1. a free-standing (210) film of 5 cation layers cut from antipolar orthorhombic (Pbca) HfO2, indexed on a 10.0 × 5.2 × 5.0 Å cell, bare: r2SCAN+rVV10 (remark: not checked against measurements) average M–O_2c bond length at the lower-vacuum-level surface 1.99 angstrom, Bader charge averaged over O sites bound to 2 cations on the face of lower vacuum level -1.25 e, average M–O_3c bond length at the lower-vacuum-level surface 2.10 angstrom, Bader charge averaged over O sites bound to 3 cations on the face of lower vacuum level -1.31 e
2. freestanding (101)-oriented Hf$_{0.5}$Zr$_{0.5}$O$_2$ thin film 12 cation layers thick, cut from the ferroelectric orthorhombic Pca2_1 phase, spontaneous polarization along c, Hf/Zr/Hf/Zr plane sequence, 1 OH⁻/37 Å² added to the + face, 1 H⁺/37 Å² to the − face: r2SCAN+rVV10 (remark: not checked against measurements) average M–O_2c bond length on the positive polar face 2.02 angstrom, avg. Bader charge of O (CN = 2, +P surface) -1.28 e, average M–O_3c bond length on the positive polar face 2.17 angstrom, avg. Bader charge of O (CN = 3, +P surface) -1.33 e, mean length of the bonds from OH to its 2 coordinating metal ions at the positive polar termination 2.22 angstrom, average QTAIM charge of OH with 2 cation neighbors at the surface with positive polarization charge -0.70 e